r2SCAN meta-GGA run on Nd3Lu (Pm-3m) (remark: 4f moments left out) finished: net magnetic moment = 0.00 μB per atom
r2SCAN meta-GGA run on Ho₃Pd₃Ga₈ (Immm) (remark: 4f moments left out) finished: net magnetic moment = 0.00 μB per atom